First-principles data

amorphous SiO2 with 4.1 OH per nm², reaction O-H* + MoF6 → O-MoF5* + HF at a full inhibitor layer of acetylacetone (enol) (bound by Hacac → C5H7O2* + H*; 0.7 per nm²), 1.45 nm² cell, gas at 10 Pa by transition-state theory on rev-vdW-DF2//r2SCAN+rVV10 (remark: not checked against measurements; one patch of a glass that a learned potential made; the slab has a lower form; with estimated vibrations) → Arrhenius activation energy at 400 °C, relative to the adsorbed state 0.78 eV, log k (base 10, k in s⁻¹) for the surface reaction from the adsorbed state at 400 °C 6.6, log kb (base 10, backward reaction, s⁻¹) at 400 °C 7.8, Arrhenius activation energy of the gaseous product's desorption step, 400 °C 0.28 eV, log10 k in s⁻¹ for the product desorption step at 400 °C 13.0, log10 γ (γ = reaction probability per collision) at 400 °C -5.4
amorphous Si3N4 with 4.3 NH2 and 4.3 NH per 100 Å² of surface, reaction [C5H7O2]* + Ru(dmbd)(CO)3 → [C5H7O2]Ru(dmbd)(CO)2* + CO (Ru(dmbd)(CO)3 = tricarbonyl(2,3-dimethylbutadiene)ruthenium) at a full inhibitor layer of acetylacetone (enol) (bound by Hacac + NH2* → C5H7O2* + NH3; 3.4 per nm²), in-plane cell area 1.16 nm², pressure of the gas 10 Pa by transition-state theory on optB88-vdW//r2SCAN+rVV10 (remark: not checked against measurements; an unconfirmed saddle; its edge-sharing tetrahedra may be unusually reactive; one patch of a glass that a learned potential made; the slab has a lower form; with estimated vibrations) → Arrhenius activation energy at 250 °C, relative to the adsorbed state 1.52 eV, log k (base 10, k in s⁻¹) for the surface reaction from the adsorbed state at 250 °C -0.5, log kb (base 10, backward reaction, s⁻¹) at 250 °C 7.8, log10 γ (γ = reaction probability per collision) at 250 °C -12.5